First-principles data

## KAg$_{2}$PTe$_{4}$ (I$\bar{4}$2m)
HSE06 results
electron band mass: 0.61 m_e

## Al$_{4}$AsSb$_{3}$ (P3m1)
LDA results
remark: doubtful: the gap is so narrow that the bands may be inverted
electron band mass: 0.11 m_e

## Ag$_{2}$TlPO$_{4}$ (I$\bar{4}$2m)
AM05 results
electron band mass: 0.52 m_e

## In$_{2}$GaAlSb$_{4}$ (I$\bar{4}$)
HSE06 results
electron band mass: 0.04 m_e